First-principles data

Q: What does r2SCAN meta-GGA give for an O vacancy with added H near the interface of Al2O3 on GaN(0001) (2.7 Å into the amorphous Al2O3 from interface 1, the Ga face, (0001), of GaN against Al2O3) (remark: one site in one model; includes a wider rearrangement of the stack; a lower structure may be missing; not checked against measurements)?
A: The H binding energy (positive if bound) relative to interstitial H 5.1 Å into amorphous Al2O3, Fermi level at the CBM of GaN is 0.02 eV.